DFT results

Calculations on Ca2Au2In (Immm) with r²SCAN yield an average Ca Bader charge of 1.41 e, an average Au Bader charge of -1.27 e and an average In Bader charge of -0.29 e.